At the LDA level, tetragonal Ba₃Ga₂O₆ in I4/mmm shows a low-frequency dielectric constant of 18.
At the r2SCAN level, monoclinic Zn₂HfO₄ in C2/m shows a low-frequency dielectric constant of 15.
At the r2SCAN level, rhombohedral Ga₃VO₇ in R3m (biaxially strained by +2% in the (112̄0) plane) shows a low-frequency dielectric constant of 10.
Experiment gives unstrained ZnTe (zincblende, F-43m) a static permittivity of 10.1 (single crystal, clamped). At the r²SCAN+D3(BJ)-ATM level, cubic ZnTe in F4̄3m ([001]–[110] shear strain: +4.5%) shows a low-frequency dielectric constant of 10.